At the a collision-limit estimate on ωB97M(2)//PBE0-D3(BJ) level, the gas-phase reaction Ti(OMe)4(NMe3) → Ti(OMe)4 + NMe3 (remark: not checked against measurements; at the collision or kT/h limit) shows a log10 of an upper bound on the high-pressure rate constant in s⁻¹ (300 °C) of 13.1.
According to r²SCAN, an O atom (bonded to 1 In, 1 Ga and 1 Zn; 3.11 Å from the defect) at interstitial H (charge -1; as H on metal; nearest metals Zn at 1.6 Å, Zn at 1.7 Å, Ga at 2.7 Å, In at 2.9 Å and In at 3.3 Å) in InGaZnO₄ quenched into the amorphous state at 3 K ps⁻¹ (remark: such values missed their lab check; a learned potential made the glass; usually not the lowest form at this charge) has a quadrupole coupling C_Q of ¹⁷O of 4.51 MHz and a field-gradient asymmetry η of 0.39.